Calculated properties

InBP2 [P-3m1]; r2SCAN; density 4.514 g/cm³; mean distance to the nearest neighbour 2.364 Å; lattice constant a 3.173 Å; lattice constant c 15.83 Å; mean distance from the In site to its 6 nearest neighbours 3.073 Å